Computed values

Formula & Space group & Case & Functional & Formation energy from the elements [eV atom⁻¹] \\
\hline
TaTiSi & P4/mbm & 1 + 1 superlattice & r2SCAN+SOC & -0.7 \\